Calculated properties

[rev-vdW-DF2//r²SCAN+rVV10] clean (0001) surface of ruthenium, tris(dimethylamino)silane adsorbed on a full inhibitor layer of aniline (bound by aniline → C6H6N* + ½ H2; 1.9 per nm²), less one molecule per cell,, supercell area of 1.57 nm² (remark: not checked against measurements): molecular adsorption energy (negative if bound) = -1.09 eV
[rev-vdW-DF2//r²SCAN+rVV10] a-SiO2 with an OH site density of 4.1 sites/nm², tetrakis(dimethylamido)hafnium adsorbed on a full inhibitor layer of dichlorodimethylsilane (bound by SiMe2Cl2 + H* → SiC2H6Cl* + HCl; 2.8 per nm²), less one molecule per cell,, supercell area of 1.45 nm² (remark: not checked against measurements; one patch of a glass that a learned potential made; the slab has a lower form): molecular adsorption energy (negative if bound) = -0.71 eV
[r²SCAN+rVV10] clean (110) surface of tungsten, tris(tert-butoxy)(hydroxy)silane adsorbed, supercell area of 1.13 nm² (remark: crowded by its periodic images; the adsorbed molecule has a nearly broken bond): molecular adsorption energy (negative if bound) = -2.05 eV
[rev-vdW-DF2//r²SCAN+rVV10] clean TiN(100), bis(ethylcyclopentadienyl)ruthenium adsorbed on a full inhibitor layer of pyrrole (bound by pyrrole → C4H4N* + ½ H2; 3.9 per nm²), less one molecule per cell,, supercell area of 1.78 nm² (remark: not checked against measurements; its electronic state is in doubt; the adsorbed precursor has a lower state, perhaps behind a barrier; the inhibitors move aside, over an unknown barrier): molecular adsorption energy (negative if bound) = -0.94 eV
[rev-vdW-DF2//r²SCAN+rVV10] a-HfO2 with an OH site density of 6.7 sites/nm², (cyclopentadienyl)tris(dimethylamido)hafnium adsorbed on a full inhibitor layer of ethanol (bound by EtOH + OH* → C2H5O* + H2O; 5.9 per nm²), supercell area of 1.19 nm² (remark: not checked against measurements; one patch of a glass that a learned potential made): molecular adsorption energy (negative if bound) = -0.70 eV
[optB88-vdW//r²SCAN+rVV10] a-Al2O3 with an OH site density of 7.2 sites/nm², MoCl5 adsorbed on a full inhibitor layer of HCOOH (bound by HCOOH + OH* → CHO2* + H2O; 4.5 per nm²), less one molecule per cell,, supercell area of 1.11 nm² (remark: not checked against measurements; one patch of a glass that a learned potential made; the slab has a lower form): molecular adsorption energy (negative if bound) = -1.56 eV
[ωB97M-V//r²SCAN+rVV10] hydroxylated m-ZrO2(-111) with 4.5 × 10¹⁴ bridging OH/cm², bis(dimethylamino)dimethylsilane adsorbed, supercell area of 1.33 nm² (remark: not checked against measurements; includes a rearrangement of the surface): molecular adsorption energy (negative if bound) = -1.74 eV
[rev-vdW-DF2//r²SCAN+rVV10] clean (111) surface of copper, MoCl5 adsorbed on a full inhibitor layer of butanethiol (bound by BuSH → C4H9S* + ½ H2; 6.1 per nm²), supercell area of 1.48 nm² (remark: not checked against measurements; the adsorbed precursor is ionized, so this holds only at about one per cell): molecular adsorption energy (negative if bound) = -1.06 eV